DFT results

Measurements on unstrained CdS (phase not stated) find an electron mass of 0.2 m_e (isotropic). r2SCAN predicts that trigonal cadmium monosulfide (P3m1) (+1.5% (0001) biaxial strain) has a conduction-band effective mass of 0.15 m0.
PBE+D3 gives monoclinic zinc metasilicate (Cm) (+2% strain applied along the [001] axis) a conduction-band effective mass of 0.32 m0.
PBEsol predicts that tetragonal Ba3La2S6 (I4/mmm) has a conduction-band effective mass of 0.45 m0.
PBE predicts that Ge2InSbTe5 (Cm) (+3% biaxial strain in the (100) plane) (remark: doubtful: the k-points may have missed a band edge, or a crossing of bands) has a conduction-band effective mass of 0.30 m0.
PW91 predicts that rhombohedral Li16Sb2N8O (R-3) has a conduction-band effective mass of 0.43 m0.
LDA predicts that orthorhombic In2Ga2AlN5 (Imm2) (-1% (001) biaxial strain) has a conduction-band effective mass of 0.13 m0.
mBJ predicts that tetragonal SrPbZr2O6 (I-42m) (-3% (001) biaxial strain) has a conduction-band effective mass of 0.88 m0.
r2SCAN+D4 predicts that monoclinic In5PAs4 (Cm) (remark: doubtful: the gap is so narrow that the bands may be inverted) has a conduction-band effective mass of 0.02 m0.
PW91 predicts that trigonal aluminum(III) oxide (P3_121) has a conduction-band effective mass of 0.41 m0.
PBE gives ScSi2NbO8 (I-4m2) a conduction-band effective mass of 2.03 m0.
LDA predicts that an isolated sheet of CdZnCl4 has a conduction-band effective mass of 0.42 m0.
WC gives orthorhombic Al5P4As (Imm2) (remark: doubtful) a conduction-band effective mass of 0.31 m0.
PBEsol predicts that ZnN2O6 (Pa-3) (-4.5% biaxial strain in the (110) plane) has a conduction-band effective mass of 7.57 m0.
PBEsol+U gives rhombohedral AgCrSSe (R3m) a conduction-band effective mass of 0.36 m0.
PBE predicts that beta-B2HfO5 (+2.25% shear, axes [001] and [010]) has a conduction-band effective mass of 2.07 m0.
As measured, unstrained KTaO3 (perovskite, Pm-3m) has an electron mass of 0.8 m_e (density-of-states, Seebeck coefficient). PBEsol predicts that cubic potassium metatantalate (-3.6% (001) biaxial strain) has a conduction-band effective mass of 0.37 m0.
Measurements on unstrained TiO2 (anatase, I41/amd) find an electron mass of 1 m_e (single crystal). PBE gives titanium(IV) oxide(B) (+3.6% strain applied along the [010] axis) a conduction-band effective mass of 2.64 m0.
PBEsol predicts that β-dilithium sulfate (-0.75% strain applied along the [010] axis) has a conduction-band effective mass of 0.64 m0.
PBEsol gives rhombohedral HgB2ZrO6 (R-3) a conduction-band effective mass of 0.80 m0.
r2SCAN predicts that TaVMoO8 (Cm) (-1% uniaxial strain along [001]) has a conduction-band effective mass of 1.21 m0.
RPBE predicts that YSc2In2N5 (R3m) has a conduction-band effective mass of 0.58 m0.
revPBE predicts that Ba2SrTi3O9 (P4mm) (-1.6% biaxial strain in the (001) plane) has a conduction-band effective mass of 0.67 m0.
revPBE predicts that vacancy-ordered double perovskite cesium hexachlorotellurate(IV) (Fm-3m) has a conduction-band effective mass of 0.67 m0.
GFN1-xTB (tight binding) gives orthorhombic ZrTi3O8 (C222) (+0.8% (010) biaxial strain) (remark: doubtful) a conduction-band effective mass of 1.28 m0.
LDA predicts that rhombohedral Sc2InGa2N5 (R-3m) has a conduction-band effective mass of 0.35 m0.
r2SCAN predicts that rhombohedral InScN2 (R3m) has a conduction-band effective mass of 0.22 m0.
rev-vdW-DF2 predicts that monoclinic W2Mo2Se7Te (Pm) (remark: doubtful) has a conduction-band effective mass of 0.61 m0.
PBE+D3(BJ) gives Sc2H3Br3 (R32) a conduction-band effective mass of 0.85 m0.
PBE gives cubic thallium monoiodide (Pm-3m) a conduction-band effective mass of 0.28 m0.
optB88-vdW gives trigonal HfSeS (P-3m1) (+3% (0001) biaxial strain) a conduction-band effective mass of 0.73 m0.
r2SCAN+rVV10 predicts that orthorhombic SnSi2N4 (Imma) has a conduction-band effective mass of 0.37 m0.
r2SCAN predicts that cubic Sc3AlN4 (P-43m) (+0.75% strain applied along the [110] axis) has a conduction-band effective mass of 0.48 m0.